Formula, Symmetry, Functional, Enthalpy of formation [eV atom⁻¹], experiment
Nb2 O13 Te4, Pc, r²SCAN, -1.73, -
yttrium nickel borocarbide (YNi2B2C), I4/mmm, r²SCAN, -0.56, -
Ag1 Al1 Cd2 Se4, I-42m, r²SCAN, -0.75, -
Ga2SiS, I-42d, r²SCAN, -0.34, -
Al5 Fe1 Mg1, P4/mmm, r²SCAN, -0.07, -
Ag2ZnGeS4, I-42m, r2SCAN+rVV10, -0.44, "Ag2ZnGeS4 (phase not stated): formation enthalpy = -449.2 kJ/mol (298.15 K, from equilibrium with GeS, GeS2 and ZnS, extrapolated from about 500 K, EMF of galvanic cells)"
Er3Pd2CuIn3, P-62m, r2SCAN+rVV10, -0.81, -
B4 Nb1 Re1 Ta1, Imm2, r²SCAN, -0.43, -
potassium nitrite (KNO2), P21/c, r²SCAN, -0.98, KNO2 (rhombic): formation enthalpy = -88.39 kcal/mol (298 K)
double perovskite Ca2MnWO6, -, r2SCAN+U, -2.79, -
Al1 Ni1 O8 W2, P1, r2SCAN+U, -2.26, -
Mg1 N5 Ti4, C2/m, r²SCAN, -1.80, -
Al1 Co6 Fe5, I4/mmm, r²SCAN, -0.29, -
ordered CaMg0.5Zn0.5, Cmcm, r²SCAN, -0.17, -
chalcopyrite magnesium silicon phosphide, -, r²SCAN, -0.53, -
Ru1 Tc1, P-6m2, r²SCAN, -0.07, -